Simulation summary

When LaTaO4 (Cmc21) is calculated with LDA, the distance from La to its farthest first-shell neighbor is 2.852 Å.
When double perovskite TiLa$_{2}$MgO$_{6}$ (under uniaxial strain of +1.6% in the [100] direction) is calculated with GGA-PBEsol, the distance from La to its farthest first-shell neighbor is 2.795 Å and the ⟨ε$_{⊥}$⟩ is -0.513 %.